Calculated properties

- amorphous gallium-zinc oxide (1:2 Ga:Zn), Zn atom (bonded to 4 O at 1.93 to 2.09 Å), melt-quench model no. 4, without defects: HSE06 on r2SCAN geometries (remark: such values missed their lab check; a learned potential made the glass) ⁶⁷Zn C_Q 37.4 MHz
- amorphous Ga-Zn oxide (Ga:Zn = 1:5), Zn atom (bonded to 4 O; 2.89 Å from the defect) at interstitial H (charge -1; as a hydroxyl; nearest metals Ga at 2.2 Å, Ga at 2.5 Å, Zn at 2.6 Å, Zn at 2.6 Å and Zn at 2.9 Å): LAK on r2SCAN geometries (remark: such values missed their lab check; a learned potential made the glass; it may ionize in a larger cell; metals trap two of the electrons, and in HSE06 such forms are almost never as stable as charge +1) ⁶⁷Zn C_Q -20.9 MHz